Q: What does r²SCAN give for CuPd6Sn in P4/mmm?
A: The real part of the relative permittivity at 633 nm is -7.4 and the Im(ε) at 633 nm is 21.

Task: estimate the r²SCAN result for Ca2LaSr8 in C2/m.
Answer: net magnetization 0.00 μB/atom

Q: What does r²SCAN give for Eu2SF2 in P-3m1?
A: The net magnetization is 2.80 μB/atom.

Q: What does r²SCAN give for NaS2Sm in R-3m?
A: The ab-plane effective electron mass is 0.49 m_e and the conduction-band effective mass along c is 0.69 m_e.

Q: What does r²SCAN give for Pd8Au2B in Imm2?
A: The CIE L* is 81, the a* (CIELAB colour) is 0.00, the CIELAB b* is 2 and the C* value in CIELAB color space is 2.

Task: estimate the r²SCAN result for LaO6ScTe in P-31c.
Answer: Sc quadrupolar coupling magnitude 14.2 MHz, highest-frequency Sc NQR line 3.04 MHz, principal component of the electric field gradient at the tellurium site 1.17 ×10²¹ V/m², ηQ(Te) 0.00, principal component of the electric field gradient at the oxygen site 10.2 ×10²¹ V/m² and ηQ(O) 0.16

Q: What does r²SCAN+rVV10 shifted to the HSE06 gap give for Rb2SrThS4 in P2/m?
A: The direct absorption onset at α = 1 μm⁻¹ is 3.80 eV, the theoretical energy difference ΔE (absorption onset minus band gap) is 0.60 eV, the direct absorption onset at α = 10 μm⁻¹ is 4.11 eV, the α_direct at λ = 589 nm is 0.00 per μm and the ideal solar conversion efficiency of a 0.5 micron thick PV cell without phonon-assisted absorption is 0.9 %.

Task: estimate the r²SCAN result for Ga5RhZr3 in P-62m.
Answer: atomic volume 17.2 Å^3/atom

Q: What does r²SCAN shifted to the HSE06 gap give for Y5Nb2O12 in C2/m?
A: The direct absorption onset at α = 10 μm⁻¹ is 1.74 eV and the ideal solar conversion efficiency of a 0.5 micron thick PV cell without phonon-assisted absorption is 14.9 %.

Q: What does r²SCAN give for Ba3YAl8 in R3m?
A: The average Bader volume per Ba atom is 25.7 Å^3, the average Bader volume per Y atom is 19.0 Å^3 and the average Bader volume per Al atom is 24.1 Å^3.

Q: What does HSE06 give for FeGaO6Ru in P-31c?
A: The max. abs. magnetic moment per Fe atom (within atomic spheres) is 4.05 μB and the max. abs. magnetic moment per Ru atom (within atomic spheres) is 1.16 μB.

Q: What does r²SCAN+rVV10 give for YAgPuS4 in Imma?
A: The theoretical smallest direct band-gap energy Eg,dir is 0.63 eV and the theoretical band gap with SOC is 0.50 eV.

Task: estimate the r²SCAN result for In5Pd in Pmma.
Answer: CIE L* 92, a* (CIELAB colour) 0.00, CIELAB b* 0.00 and C* value in CIELAB color space 0.00

Task: estimate the r²SCAN result for C4Ta3Y in Cmmm.
Answer: N(EF) with SOC 0.28 per eV per atom and cohesive energy including spin-orbit coupling 7.77 eV atom⁻¹

Q: What does r²SCAN give for AuN2Zr4 in Cmcm?
A: The bulk modulus B is 186 GPa.

Q: What does r²SCAN give for AlMnPt6 in P4/mmm?
A: The interband contribution to ε2 at 3 eV is 17 and the interband contribution to ε2 at 5 eV is 5.4.

Task: estimate the r²SCAN result for Au2Rb2Sn in C2/c.
Answer: 5p orbital population per Sn atom (occupied states) 3.1 and occupied Sn 5p band centre relative to EF -2.32 eV

Task: estimate the r²SCAN result for HfNbSn in I4/mmm.
Answer: intensity reflection coefficient at 450 nm 49 %, intensity reflection coefficient at 550 nm 53 %, intensity reflection coefficient at 633 nm 55 % and intensity reflection coefficient at 650 nm 54 %

Q: What does r²SCAN give for BaLaGaO4 in P212121?
A: The elastic constant C11 is 196 GPa, the elastic constant C12 is 54.5 GPa, the elastic constant C13 is 75.5 GPa, the elastic constant C22 is 155 GPa, the elastic constant C23 is 82.4 GPa and the elastic constant C33 is 196 GPa.

Q: What does r²SCAN+U shifted to the HSE06 gap give for Br8Na2PbU in P2/m?
A: The n (λ = 589 nm, E at 36° to a) is 1.86, the principal refractive index at 589 nm approximately along b* is 1.95 and the refractive index n for 589 nm light polarised at 39° to the c axis is 1.98.

Task: estimate the r²SCAN result for LaAl4Cm3O12 in R32.
Answer: effective valence band density of states (300 K) 1.9e+20 cm^-3, ΔE to next VB (same spin) 0.00 eV and magnitude of the VBM offset between spin channels 0.03 eV

Task: estimate the r²SCAN result for Al2SrZn2 in P4/mmm.
Answer: elastic constant C11 135 GPa, elastic constant C12 9.1 GPa, elastic constant C13 40.0 GPa, elastic constant C33 115 GPa, elastic constant C44 60.9 GPa and elastic constant C66 43.3 GPa

Task: estimate the HSE06 result for AlCs3O7Ti2 in C2/c.
Answer: theoretical energy gap 5.91 eV

Q: What does r²SCAN give for HfInPtRh in I-4m2?
A: The interband contribution to ε2 at 0.5 eV is 44, the interband contribution to ε2 at 0.75 eV is 31, the interband contribution to ε2 at 1 eV is 27, the interband contribution to ε2 at 1.25 eV is 23, the interband contribution to ε2 at 1.5 eV is 22 and the interband contribution to ε2 at 2 eV is 25.